First-principles data

Compound  Symmetry  Functional  Formation energy from the elements [eV/atom]
Co4Ca2Si2GeSb  Amm2  SevenNet-l3i5 (machine-learned potential)  -0.54